Computed values

compound & symmetry & theory & remark & result \\
\hline
hcp lead & - & RPBE & not checked against measurements; the lattice has imaginary phonons at 295 K in one or more functionals & squared Drude plasma frequency (ħω_p)² along a 63.2 eV²; square of the intraband plasma energy along the c axis 69.4 eV² \\
Li2PdIn & No. 216 & RPBE & not checked against measurements & squared intraband plasma frequency in energy units, ħ²ω_p² 47.3 eV² \\
NaCl-type tin arsenide & - & RPBE & not checked against measurements & squared intraband plasma frequency in energy units, ħ²ω_p² 70.3 eV² \\
V2B3 & No. 63 & PBEsol & not checked against measurements & squared Drude plasma frequency (ħω_p)² along a 20.5 eV²; squared Drude plasma frequency (ħω_p)² along b 16.3 eV²; square of the intraband plasma energy along the c axis 26.7 eV² \\
Ru2Al3 & I4/mmm & PBEsol & not checked against measurements & squared Drude plasma frequency (ħω_p)² along a 23.4 eV²; square of the intraband plasma energy along the c axis 8.98 eV² \\
AuCu3-type YSn3 & No. 221 & PBEsol & not checked against measurements & squared intraband plasma frequency in energy units, ħ²ω_p² 56.4 eV² \\
CaNiN & P42/mmc & PBEsol & not checked against measurements & squared Drude plasma frequency (ħω_p)² along a 23.5 eV²; square of the intraband plasma energy along the c axis 0.892 eV² \\
Al8Mo3 & No. 12 & r²SCAN+SOC & not checked against measurements; it has a gap in HSE06, so may be no metal & ħ²ω_p,xx² (along a) 0.224 eV²; squared Drude plasma energy, yy, along b 0.117 eV²; zz component of the squared Drude plasma energy 0.233 eV² \\
LaPd & Cmcm & r2SCAN & not checked against measurements & squared Drude plasma frequency (ħω_p)² along a 22.6 eV²; squared Drude plasma frequency (ħω_p)² along b 17.2 eV²; square of the intraband plasma energy along the c axis 30.1 eV² \\
L12 PtCu3 & - & r2SCAN & not checked against measurements & squared intraband plasma frequency in energy units, ħ²ω_p² 46.4 eV² \\
Ta2AlC MAX phase & - & PBEsol & not checked against measurements & squared Drude plasma frequency (ħω_p)² along a 33.4 eV²; square of the intraband plasma energy along the c axis 6.70 eV² \\
Al6Re & Cmcm & PBEsol & not checked against measurements & squared Drude plasma frequency (ħω_p)² along a 5.24 eV²; squared Drude plasma frequency (ħω_p)² along b 11.5 eV²; square of the intraband plasma energy along the c axis 12.2 eV² \\
ScRuSi & No. 62 & r²SCAN+SOC & not checked against measurements & squared Drude plasma frequency (ħω_p)² along a 5.29 eV²; squared Drude plasma frequency (ħω_p)² along b 15.8 eV²; square of the intraband plasma energy along the c axis 10.3 eV² \\
hexagonal close-packed rhenium & - & r²SCAN+SOC & not checked against measurements; the lattice has imaginary phonons at 295 K in one or more functionals & squared Drude plasma frequency (ħω_p)² along a 36.8 eV²; square of the intraband plasma energy along the c axis 45.1 eV² \\
CrB-type tungsten monoboride & - & PBEsol & not checked against measurements & squared Drude plasma frequency (ħω_p)² along a 44.7 eV²; squared Drude plasma frequency (ħω_p)² along b 54.2 eV²; square of the intraband plasma energy along the c axis 65.2 eV² \\
Cu2Al3 & No. 164 & RPBE & not checked against measurements & squared Drude plasma frequency (ħω_p)² along a 40.3 eV²; square of the intraband plasma energy along the c axis 33.8 eV² \\
SrAg2Si2 & No. 139 & RPBE & not checked against measurements & squared Drude plasma frequency (ħω_p)² along a 22.3 eV²; square of the intraband plasma energy along the c axis 34.1 eV² \\
Al2NiSc & No. 63 & RPBE & not checked against measurements & squared Drude plasma frequency (ħω_p)² along a 20.8 eV²; squared Drude plasma frequency (ħω_p)² along b 14.0 eV²; square of the intraband plasma energy along the c axis 8.74 eV² \\
RhSi & Pnma & r2SCAN & not checked against measurements & squared Drude plasma frequency (ħω_p)² along a 1.48 eV²; squared Drude plasma frequency (ħω_p)² along b 12.4 eV²; square of the intraband plasma energy along the c axis 5.70 eV² \\
Li2PdGa & F-43m & PBEsol & not checked against measurements & squared intraband plasma frequency in energy units, ħ²ω_p² 55.8 eV² \\
L12 TaIr3 & - & r²SCAN+SOC & not checked against measurements & squared intraband plasma frequency in energy units, ħ²ω_p² 25.5 eV² \\
LiIrAl2 & No. 225 & RPBE & not checked against measurements & squared intraband plasma frequency in energy units, ħ²ω_p² 48.2 eV² \\
L12 ScGa3 & Pm-3m & RPBE & not checked against measurements & squared intraband plasma frequency in energy units, ħ²ω_p² 48.1 eV² \\
scandium monogermanide & No. 63 & RPBE & not checked against measurements & squared Drude plasma frequency (ħω_p)² along a 4.65 eV²; squared Drude plasma frequency (ħω_p)² along b 8.42 eV²; square of the intraband plasma energy along the c axis 29.2 eV² \\
Ca2MgPt2 & Immm & RPBE & not checked against measurements & squared Drude plasma frequency (ħω_p)² along a 25.6 eV²; squared Drude plasma frequency (ħω_p)² along b 28.4 eV²; square of the intraband plasma energy along the c axis 16.5 eV² \\
θ-CuGa2 & - & r2SCAN & not checked against measurements & squared Drude plasma frequency (ħω_p)² along a 72.3 eV²; square of the intraband plasma energy along the c axis 42.5 eV² \\
Sc3MgRu2 & No. 123 & r2SCAN & not checked against measurements & squared Drude plasma frequency (ħω_p)² along a 21.2 eV²; square of the intraband plasma energy along the c axis 25.3 eV² \\
Nb3Be2 & P4/mbm & r²SCAN+SOC & not checked against measurements & squared Drude plasma frequency (ħω_p)² along a 15.8 eV²; square of the intraband plasma energy along the c axis 27.2 eV² \\
Mg2Cu3Si & No. 194 & RPBE & not checked against measurements & squared Drude plasma frequency (ħω_p)² along a 19.2 eV²; square of the intraband plasma energy along the c axis 41.2 eV² \\
epsilon-NiIn & - & RPBE & not checked against measurements & squared Drude plasma frequency (ħω_p)² along a 7.93 eV²; square of the intraband plasma energy along the c axis 53.8 eV² \\
FeSi-type PdAl & - & RPBE & not checked against measurements & squared intraband plasma frequency in energy units, ħ²ω_p² 17.6 eV² \\
copper & - & r2SCAN & not checked against measurements & squared intraband plasma frequency in energy units, ħ²ω_p² 85.8 eV² \\